PBEsol run on MgSiO3 post-perovskite in Cmcm, +2% uniaxial strain along [010] finished: static dielectric constant κ = 15.3; vs expt.: unstrained MgSiO3 (enstatite, Pbca): static permittivity 8 (typical rounded value, at MHz to GHz)
PBEsol run on monoclinic Cd3ZnMg2Se2Te4 in C2 (remark: doubtful) finished: static dielectric constant κ = 10.2
PBEsol run on tetragonal VZnAgO4 in I-4 finished: static dielectric constant κ = 8.8
PBEsol run on NbNO in C2/m finished: static dielectric constant κ = 58.1
r2SCAN run on trigonal Sr2RaSe3 in P-3m1, ε_biax = +1% in the (11-20) plane finished: static dielectric constant κ = 11.6
PBEsol run on MgGa2SiN4 in I-42m finished: static dielectric constant κ = 9.6
PBEsol run on trigonal PtBaSO6 in P312 finished: static dielectric constant κ = 10.8
PBEsol run on monoclinic AuLaSe2 in C2/m (remark: doubtful) finished: static dielectric constant κ = 17.4
PBEsol run on rhombohedral Mg2BaAs2O8 in R-3, P = 1.5 GPa finished: static dielectric constant κ = 10.5
r²SCAN+D3(BJ) run on B6Sb5P in P31m (remark: doubtful) finished: static dielectric constant κ = 11.0
PBEsol run on monoclinic SnLiCsS2 in C2/m finished: static dielectric constant κ = 11.0
r2SCAN run on orthorhombic Mg2GeO4 in Cmc21 finished: static dielectric constant κ = 18.3
r2SCAN run on CuAg2C3N3S3 in Cm finished: static dielectric constant κ = 6.2
PBEsol run on rhombohedral TiInAlZnO6 in R3 finished: static dielectric constant κ = 21.1
PBEsol run on rhombohedral BeK2RbCsAs2 in R3m (remark: doubtful) finished: static dielectric constant κ = 8.9
PBEsol run on orthorhombic Zn3TeO2 in Cmc21 (remark: doubtful) finished: static dielectric constant κ = 17.1
PBEsol run on tetragonal Al2GaAs2Sb in I-4m2 (remark: doubtful) finished: static dielectric constant κ = 14.3
r²SCAN+D3(BJ)-ATM run on tetragonal NbYO4 in I41/amd, lattice fixed to that of YVO4 finished: static dielectric constant κ = 9.7
r2SCAN run on CdIn2SiO6 in R3 finished: static dielectric constant κ = 13.6
PBEsol run on tetragonal PbSr4Te5 in I4/m finished: static dielectric constant κ = 24.7
r2SCAN run on triclinic Zn4Se3SF4 in P1 finished: static dielectric constant κ = 5.9
r2SCAN run on monoclinic Al2S2Se in Cc finished: static dielectric constant κ = 7.9
PBEsol run on LiInRuH6 in P312 finished: static dielectric constant κ = 24.0
PBEsol run on 3R-CuYO2, ε_biax = -2% in the (11-20) plane finished: static dielectric constant κ = 10.8
r2SCAN run on orthorhombic Al5PAsSb3 in Imm2, P = 1 GPa (remark: doubtful) finished: static dielectric constant κ = 11.0
r2SCAN run on As2O3 in P31c, at 7.5 GPa finished: static dielectric constant κ = 12.3; vs expt.: As2O3 (senarmontite type, Fd-3m) at ambient pressure: static permittivity 3.3
PBEsol run on cubic HfSrF6 in Fm-3m, initial space group: Fm-3m finished: static dielectric constant κ = 5.3
PBEsol run on monoclinic InTl3Ba4P4 in Cm (remark: doubtful) finished: static dielectric constant κ = 17.9
PBEsol run on Si2SeO3 in C2 finished: static dielectric constant κ = 5.3
PBEsol run on tetragonal TiSiO4 in I-4m2 (remark: doubtful: two programs disagree under PBEsol) finished: static dielectric constant κ = 14.6; vs expt.: Ti0.5Si0.5O2 (alloy): static permittivity 23 (sol-gel film calcined at 600 C, 0.5 kHz to 13 MHz, approximate)
PBEsol run on tetragonal ordered Cs1.5Rb0.5Se in P-4m2, P = 0.5 GPa finished: static dielectric constant κ = 6.4
PBEsol run on tetragonal Li2NaCsSe2 in P4mm finished: static dielectric constant κ = 8.8